YFe (Pnma, #62); PBEsol; density: 6.07 g/cm³; energy above competing phases: 36 meV/atom; states at Fermi level: 0.89 per eV per atom
Al2Ge3N4 (Pca21, #29); r2SCAN; density: 4.52 g/cm³; energy above competing phases: 90 meV/atom; cohesive energy: 4.92 eV/atom
Ca2La3V3O13 (P63/m, #176); r2SCAN; density: 4.69 g/cm³; energy above competing phases: 47 meV/atom; cohesive energy: 6.42 eV/atom; states at Fermi level: 0.53 per eV per atom
Mn3NiSi4 (P21, #4); r2SCAN; density: 6.04 g/cm³; cohesive energy: 4.48 eV/atom; states at Fermi level: 0.347 per eV per atom
Pb4Fe3InO4(BO3)4 (P-1, #2); r²SCAN+U+rVV10; density: 6.55 g/cm³; energy above competing phases: 7 meV/atom
TiV3Ru8SnGe3 (Pm-3m, #221); r2SCAN; density: 10.08 g/cm³; energy above competing phases: 22 meV/atom; cohesive energy: 5.70 eV/atom; states at Fermi level: 0.48 per eV per atom
Mg2Ta13Sb20 (C2/m, #12), NM calculation; r²SCAN+rVV10; density: 10.44 g/cm³; cohesive energy: 4.95 eV/atom; states at Fermi level: 0.253 per eV per atom
LiVMoO6 (Cm, #8); r²SCAN+rVV10; density: 4.05 g/cm³; energy above competing phases: 9 meV/atom; cohesive energy: 5.64 eV/atom